Within TASK, O vacancy in the vicinity of the a-InGaZnO4/a-Al2O3 interface (3.1 Å into the amorphous Al2O3 from interface 2, at a site bonded to 3 Al) (remark: one site in one model; one charge is only metastable; not converged with the cell's size; a lower structure may be missing; the same calculation in HSE06 missed its lab check) is found to have a (+2/+1) charge transition level above the a-InGaZnO4 VBM of 3.51 eV and a (+2/0) charge transition level above the a-InGaZnO4 VBM of 3.28 eV. a V_O–NH complex near the a-SiO2/a-InGaZnO4 interface (model 2) (1.7 Å into the amorphous SiO2 from interface 1) was studied in r²SCAN (remark: one site in one model; a metastable level in HSE06; the same calculation in HSE06 missed its lab check), where its (+2/+1) charge transition level above the a-InGaZnO4 VBM equals 0.22 eV.